Calculated properties

crystal  system  functional  mean Born effective charge on La atoms [e]  mean Born effective charge on Hf atoms [e]  mean Born effective charge on P atoms [e]  mean Born effective charge on O atoms [e]
monoclinic (P21/c) HfO2 with La on 6.25% of the cation sites and P on 6.25% of the cation sites  stress-free, one quasi-random Hf28La2P2O64 cell  r²SCAN+rVV10  4.30  5.12  4.07  -2.50